{"compound": "freestanding HfO2 membrane with (-111) faces and 8 cation layers, derived from the monoclinic P21/c polymorph", "system": "H2O uptake: 4 per 44 Å² per face", "method": "one-shot HSE06 on r2SCAN+rVV10 orbitals and geometries", "remark": "not checked against measurements; some molecules are loosely bound and turn easily; sensitive to the arrangement of H; the k-mesh can miss a band edge", "Eea relative to the bulk conduction-band edge (mean of both sides) [eV]": 0.46}
{"compound": "freestanding Hf0.5Zr0.5O2 membrane with (111) faces and 5 cation layers, derived from the monoclinic P21/c polymorph", "system": "alternating Hf/Zr layers, 1 substitution(s) of 2 Cl for one O per 49 Å² cell on each side", "method": "r2SCAN+rVV10", "remark": "not checked against measurements; the k-mesh can miss a band edge", "Eea relative to the bulk conduction-band edge (mean of both sides) [eV]": 4.05}
{"compound": "a free-standing (-101) film of 8 cation layers cut from monoclinic (P21/c) ZrO2", "system": "with 3 × (O added as a peroxide) on each face per 35 Å² cell", "method": "r2SCAN+rVV10", "remark": "not checked against measurements; the k-mesh can miss a band edge", "Eea relative to the bulk conduction-band edge (mean of both sides) [eV]": 4.21}